First-principles data

1. Mg₂Ge₃O₈, (100) slab, thickness t ≈ 10 Å (ordered-cell indices), Zn substitution at the outermost Mg sites: LDA electron affinity χ 4.05 eV
2. Mg₄ZnO₅ (space group I4/m): rigid-ion Morse (force field) K0 172 GPa
3. zinc-blende AlP (space group F-43m), (110) surface, 7.7 Å film: PBE VBM depth below vacuum 5.78 eV
4. BaCaAl₄ (space group Pmmm), neutral aluminum antisite on the calcium site (Al_{Ca}), calculated in a cell of 24 atoms: PBEsol electronic density of states near the Fermi level (within about 0.4 eV) 0.504 states/eV per atom
5. FeB₂ (space group Pnma): vdW-DF-cx (remark: doubtful: it includes the strain energy of another functional's geometry) ΔHf -0.37 eV/atom
6. tetragonal MgF₂, (001) face, 4.5-Å-thick slab: LDA surface energy per unit area 1.36 J/m2
7. SnGe₂Si₃N₈ (space group C2), gallium substituting for silicon (Ga_{Si}) (site 2 of 2), site fraction 1/6: PBE+D3 calculated largest energy gap near the Fermi level 1.941 eV, calculated energy gap between occupied and unoccupied states 0.053 eV
8. TaSi3C4 (space group P3m1), (11-20) surface, 4.7 Å film: PBEsol electronic density of states near the Fermi level (within about 0.2 eV) 0.222 states/eV per atom
9. GaAlO₃ (space group R3̄), (0001) face, 13.4-Å-thick slab: PBE+D3 electron affinity χ 3.14 eV
10. NaBiSSe (space group R3m), (112̄0) face, 6.1-Å-thick slab: PBE electron affinity χ 3.90 eV
11. WMoO₅ (space group Amm2), (010) face, 3.7-Å-thick slab: r²SCAN electronic density of states near the Fermi level (within about 0.2 eV) 0.342 states/eV per atom
12. BPS₄ (space group I4̄), (100) face, 5.3-Å-thick slab: PBEsol electron affinity χ 3.70 eV
13. Zn₄S₃Se (space group Amm2): PBE V/N 21.0 Å3/atom
14. InGaO3 (space group R3m): HSE06+D3(BJ)-ATM calculated band gap 2.80 eV [measured: InGaO3 (β-Ga2O3 type, C2/m): band gap = 3.3 eV (approximate)]
15. OsCoSb₄ (space group P2/m), (110) face, 8.5-Å-thick slab: LDA mean NN distance 2.474 Å, film thickness (nucleus to nucleus) 6.561 Å, shortest interatomic distance 2.440 Å
16. Mg₃P₂ (space group P3̄m1), (112̄0) face, 10.3-Å-thick slab: PBE electron affinity χ 3.52 eV
17. bct Sn (space group I4/mmm), (100) face, 9.9-Å-thick slab: PBEsol mean NN distance 3.184 Å, film thickness (nucleus to nucleus) 7.676 Å, shortest interatomic distance 3.156 Å
18. MgSiO₃ (space group C2/m), neutral magnesium antisite on the silicon site (Mg_{Si}), calculated in a cell of 30 atoms: PBEsol net magnetic moment of the simulation cell (spin only) 2 μB, highest spin moment of any atom 0.478 μB
19. In₃Al₂P₄Sb (space group Cm): PBEsol vL (polycrystal) 5.085 km/s, polycrystalline transverse sound velocity 2.789 km/s, elastic Debye temperature θD 317.5 K
20. GaAl₄As₅ (space group Cm), neutral interstitial hydrogen atom (Hᵢ), calculated in a cell of 30 atoms: PBEsol calculated largest energy gap near the Fermi level 0.997 eV, calculated energy gap between occupied and unoccupied states 0.000 eV
21. PtPdTe₄ (space group P2₁/c), (001) face, 6.6-Å-thick slab: PBEsol calculated lowest direct bandgap 0.398 eV
22. Hf₂Ti₄C₃N₃ (space group Cm), neutral hafnium vacancy (V_{Hf}) (next to 2 C and 4 N), 36-site supercell, all Δμ = 0 relative to the elemental phases: PBEsol formation enthalpy 5.48 eV
23. MgCdTe₂ (space group P3m1), (112̄0) face, 9.1-Å-thick slab: PBE+D3(BJ) VBM depth below vacuum 5.64 eV
24. PbSbAsO₆ (space group P312): GW (G0W0 from PBE) calculated band gap 3.63 eV